DFT results

1. SnH₄ adsorbate on the clean (111) surface of copper, coverage 1.14 per nm², reacted: split into SnH2 (on Cu) and 2 × H (on Cu), 2 Sn-H bonds opened: rev-vdW-DF2 shortest bond from adsorbate Sn to surface Cu 2.63 Å
2. HfSiO₄-covered Si(001), Si atom (bonded to 4 Si at 2.32 to 2.40 Å; 1.8 Å into the Si from the interface) in a stack: PBEsol ΔSCF on HSE06 geometries (remark: atoms' shifts narrowly missed their lab check; one small model of the interface; the frozen core made Si's shifts 12% too large in test molecules) core-level Si 2p binding-energy shift (relative to the mean line inside the Si) -0.20 eV, initial-state part of the Si 2p shift (relative to the mean line inside the Si) -0.29 eV, final-state (screening) part of the Si 2p shift (relative to the mean line inside the Si) 0.09 eV
3. CH₂NHCHC/Ni(111) adsorption system: rev-vdW-DF2 (remark: this method missed its lab check) formation energy (against CH4(g), NH3(g) and H2(g)) 3.57 eV
4. amorphous TiO₂ with 4.1 OH/nm², reaction O-H* + MoO2Cl2 → O-MoO2Cl* + HCl at a full inhibitor layer of (dimethylamino)trimethylsilane (bound by SiMe3(NMe2) + H* → SiC3H9* + C2H7N; 3.4 per nm²), less one molecule per cell,, 1.46 nm² supercell, gas pressure 10 Pa: transition-state theory on HSE06-D3(BJ)//r2SCAN+rVV10 (remark: not checked against measurements; one patch of a glass that a learned potential made; with estimated vibrations) Arrhenius activation energy of the reaction from the adsorbed state (400 °C) 0.67 eV, log10 of the rate constant of the reaction from the adsorbed state in s⁻¹ (400 °C) 8.2, log10 of the reverse rate constant in s⁻¹ (400 °C) 8.7, log10 of the reaction probability per collision (400 °C) -3.3